According to rev-vdW-DF2, AlH2(Me-amd) adsorbed on Al-terminated RuAl(100) (Me-amd: N,N'-dimethylacetamidinate) (remark: this method missed its lab check on binding energies) has an adsorption free energy in the harmonic approximation at 400 °C and 10 Pa of -0.28 eV.